crystal  case  functional  remark  log10 of the reaction rate per bond in 1/s from the Eyring equation at 25 °C with 1 M etchant  log10 of the bimolecular Eyring rate constant per bond (L mol⁻¹ s⁻¹, 25 °C, dilute limit)
the aqueous cleavage of the Si-O bond of Si(OH)2F-OH by F⁻  3 further explicit waters, etchant at 1 mol/L, associative path  ωB97M-V/SMD//B3LYP-D4  this method missed its lab check  -0.3  -0.3